Simulation summary

When HfSi grown by three-step thermal ALD on Si-terminated HfSi(210) (indexed with b < c < a) from Hf(N(CH3)2)4, Si2Cl6 and H2 in that order (doses: 10 Pa for 2 s then 100 Pa for 10 s then 100 Pa for 10 s, with 5 s purges) is calculated with a mean-field microkinetic model on r²SCAN+rVV10//rev-vdW-DF2 (worse than guessing on published processes) (remark: this model missed its lab check; growth from the precursor alone may be false; the model has no sink for the precursor's carbon, so any that stays limits growth; saturation is unsure, as dense layers rebuild the surface; no growth of HfSi, with solid Si3N4 favoured; that may be false, as this functional puts deposition too far uphill; not yet steady), the net growth per cycle (GPC) of Hf at 300 °C is 0.061 atoms/nm² and the net growth per cycle (GPC) of Si at 300 °C is 0.094 atoms/nm².